Task: estimate the r2SCAN meta-GGA result for an O atom (bonded to 2 In and 2 Zn; 3.17 Å from the defect) at an O vacancy holding one H (charge +1; as H on metal; the missing O was bonded to 1 In and 2 Zn; nearest metals Zn at 2.0 Å, In at 2.1 Å, Zn at 2.3 Å, Ga at 2.8 Å and Ga at 3.0 Å) in glassy InGaZnO4 (remark: such values missed their lab check; a learned potential made the glass).
Answer: quadrupole coupling C_Q of ¹⁷O 3.31 MHz and field-gradient asymmetry η 0.24